{"compound": "MgZnGa", "space_group": "P63/mmc", "method": "r²SCAN", "crystallographic density Dx [g/cc]": 5.073, "average nearest-neighbor distance [Å]": 2.650, "unit-cell edge length a [Å]": 4.312, "c lattice constant [Å]": 6.481, "average Ga-site bond length (3 nearest neighbors) [Å]": 2.490}